DFT results

MACE-MPA-0 (machine-learned potential) gives KRbLaYTe4 (space group P2/m) a Debye temperature from elastic wave velocities of 167.7 K. DFT-PBEsol predicts that V₂NbSb (space group Ama2) has a lowest ω_opt(Γ) (< 0 if imaginary) of 110.6 cm⁻¹. DFT-r2SCAN predicts that CaPdF₆ (space group Fm3̄m) (+1% biaxial strain parallel to (111)) has a computed minimum direct band gap of 2.563 eV. PET-OMat-S+D3(BJ) (machine-learned potential) predicts that Y2In2Se5S (space group Cm) (-3% uniaxial strain along [001]) has a volume of 27 A^3/atom. PET-OMAD-S (machine-learned potential) predicts that YSc₃S₄ (space group Pm3̄m) has a Hill shear modulus of 51.94 GPa, a Young's modulus (Voigt–Reuss–Hill average) of 133.6 GPa, a highest Γ-point phonon frequency of the simulation cell of 377.3 cm⁻¹, an alloy formation enthalpy from the Fm3̄m parent compounds ScS and YS of 32.54 meV atom⁻¹, a Hill-averaged Poisson ratio of 0.286 and a polycrystalline longitudinal elastic wave velocity vl of 6.535 km s⁻¹. DFT-PBEsol gives BeZn₅Te₆ (space group P3m1) a low-frequency dielectric constant of 11. DFT-PBEsol gives Pd₂AuZn₃ (space group P4/mmm) (+1% biaxial strain parallel to (001)) a lowest ω_opt(Γ) (< 0 if imaginary) of 63.22 cm⁻¹. DFT-PBEsol gives Sr₂HgO₂Cl₂ (space group C2/m) (+1% biaxial strain parallel to (001)) a low-frequency dielectric constant of 12. DFT-r2SCAN gives Pd2P4S5O7 (space group P1) an average distance between each S atom and its closest neighbour of 1.987 angstrom. DFT-HSE06 gives Hf₂TiSiO₈ (space group Cmm2) a computed bandgap energy of 3.8 eV. DFT-r2SCAN gives MgPb₃Sn₂S₆ (space group P3m1) (using the MgPb₃Sn₂Se₆ cell parameters) (remark: without LO-TO splitting) an ω_max(Γ) of 257 cm⁻¹. BEEF-vdW gives HfPd (space group Cmcm) a lowest ω_opt(Γ) (< 0 if imaginary) of 86.62 cm⁻¹.